gaseous Fe(iPr-amd)2⁺, sextet, cation of: bis(N,N'-diisopropylacetamidinato)iron
functional: ωB97X-D3(BJ)
charge on the Fe atom from Hirshfeld population analysis (HPA): 0.60 e
Hirshfeld charge on each N,N'-diisopropylacetamidinato ligand: 0.20 e
integrated spin density on the Fe atom (Hirshfeld partitioning): 4.08
Hirshfeld spin population on each N,N'-diisopropylacetamidinato ligand: 0.46